Simulation summary

When a 2D form of MoSSe (P-3m1) (layer count 1) is calculated with PET-MAD-S 1.6+D3(BJ) (machine-learned potential), the formation energy from the elements is -0.8 eV/atom.

We ran DFT (LDA) on v_Zn^{×} in CdZnAsCl (R3m) (28-site supercell) and found that its total spin magnetic moment of the cell is 0.002 μ_B and its maximum spin magnetic moment on a single atom is 0.000 μ_B.

We ran DFT (PBEsol) on v_Ag^{×} in AgCoO2 (R-3m) (28-site supercell) and found that its total spin magnetic moment of the cell is 1.001 μ_B and its maximum spin magnetic moment on a single atom is 0.128 μ_B.

We ran DFT (r2SCAN) on P_Te (site 1 of 2) in SnGe2SeTe2 (Cm) (substituted fraction x = 1/8) and found that its substitutional energy is 0.7 eV.

We ran DFT (LDA) on Nb4N5 (I4/m) (remark: doubtful: it includes the strain energy of another functional's geometry) and found that its formation energy from the elements is -1.5 eV/atom.

We ran PW91 on a (010)-oriented Ta2O5 surface (Cmmm) (13.0 Å thick film) and found that its VBM depth below vacuum is 5.6 eV.

We ran MACE-MPA-0 (machine-learned potential) on a (11-20)-oriented Cr2AsSb surface (P-6m2) (3.8 Å thick film) and found that its surface energy is 0.7 J/m^2.

When a (001)-oriented MnGe surface (P2_13) (9.4 Å thick film) is calculated with DFT (PBEsol), the nearest-neighbor distance averaged over all atoms is 2.414 Å, the slab thickness between the outermost nuclei is 7.967 Å and the min. internuclear distance is 2.378 Å.